Calculated properties

1. ZrMoO5 (P-1): r2SCAN+rVV10 cell volume per atom 12.2 Å³ per atom
2. triclinic BaLaTaVO6 (P1): r2SCAN meta-GGA cell volume per atom 13.2 Å³ per atom
3. triclinic BiGeNbSe6 (P-1): r2SCAN+rVV10 cell volume per atom 26.5 Å³ per atom
4. cubic Cr3As (Pm-3n): r2SCAN meta-GGA cell volume per atom 13.1 Å³ per atom
5. orthorhombic MnAlSi (Fdd2): r2SCAN meta-GGA cell volume per atom 12.4 Å³ per atom
6. In4Si (P-43m): r2SCAN meta-GGA cell volume per atom 27.3 Å³ per atom
7. triclinic W2SiO6 (P-1): r2SCAN meta-GGA cell volume per atom 11.2 Å³ per atom
8. orthorhombic SrVO3F (Pnma): r2SCAN meta-GGA cell volume per atom 13.5 Å³ per atom